LDA run on InPbTe2 (space group P4/mmm, no. 123) (remark: doubtful: it includes the strain energy of another functional's geometry) finished: ΔHf = -0.3 eV/atom